Calculated properties

At the GGA-PBEsol level, Ga2O3 (gallium oxide) (No. 12) (β-gallia-type structure, axes b < c < a, β = 104°, in hydrostatic tension) (remark: not checked against measurements; in r2SCAN an instability sets in before the peak; the crystal gives way abruptly) shows a σ_ideal in hydrostatic tension (true stress, first peak) of 16.9 GPa and an average linear strain (engineering) at peak stress of 4.8 %. At the GGA-PBEsol level, Cu (copper) (No. 225) (in hydrostatic tension) (remark: not checked against measurements) shows a σ_ideal in hydrostatic tension (true stress, first peak) of 24.2 GPa and an average linear strain (engineering) at peak stress of 14 %. At the r²SCAN level, MoSi2 (molybdenum disilicide) (No. 139) (C11b structure, in hydrostatic tension) (remark: not checked against measurements) shows a σ_ideal in hydrostatic tension (true stress, first peak) of 32.7 GPa, an average linear strain (engineering) at peak stress of 12 % and a theoretical strength σth as a fraction of the triaxial elastic modulus 3B of 0.050. At the GGA-PBEsol level, Mo (molybdenum) (No. 229) (in hydrostatic tension) (remark: not checked against measurements; in r2SCAN an instability sets in before the peak) shows a σ_ideal in hydrostatic tension (true stress, first peak) of 46.5 GPa and an average linear strain (engineering) at peak stress of 16 %. According to GGA-PBEsol, Si (Fd-3m) (in hydrostatic tension) (remark: not checked against measurements) has a σ_ideal in hydrostatic tension (true stress, first peak) of 14.9 GPa and an average linear strain (engineering) at peak stress of 14 %. According to r²SCAN, LiTaO3 (lithium tantalate) (No. 161) (LiNbO3-type structure, in hydrostatic tension) (remark: not checked against measurements) has a σ_ideal in hydrostatic tension (true stress, first peak) of 10.6 GPa, an average linear strain (engineering) at peak stress of 5.4 % and a theoretical strength σth as a fraction of the triaxial elastic modulus 3B of 0.025. According to GGA-PBEsol, Ta (Im-3m) (in hydrostatic tension) (remark: not checked against measurements; in r2SCAN an instability sets in before the peak) has a σ_ideal in hydrostatic tension (true stress, first peak) of 38.5 GPa and an average linear strain (engineering) at peak stress of 18 %. At the r²SCAN level, Ge (germanium) (No. 227) (in hydrostatic tension) (remark: not checked against measurements) shows a σ_ideal in hydrostatic tension (true stress, first peak) of 10.8 GPa, an average linear strain (engineering) at peak stress of 16 % and a theoretical strength σth as a fraction of the triaxial elastic modulus 3B of 0.051. According to GGA-PBEsol, SiO2 (silica) (No. 152) (α-quartz structure, in hydrostatic tension) (remark: not checked against measurements) has a σ_ideal in hydrostatic tension (true stress, first peak) of 28.8 GPa and an average linear strain (engineering) at peak stress of 17.3 %.